Calculated properties

Ca₂SiB₇ (Cmmm)
functional: r²SCAN
shear modulus: 73 GPa
Young's modulus: 179 GPa